At the r2SCAN level, a Si dangling bond (backed by two N and one O) near the interface of SiO2 on Si3N4 (0.7 Å into the amorphous Si3N4 from interface 2) (remark: one site in one model; shallow levels aren't counted; its depth differs with its charge) shows a stable defect charge at EF − EV = 0, with EV that of a-Si3N4 of 1 e and a stable charge state with the Fermi level at the conduction band minimum of a-Si3N4 of -1 e.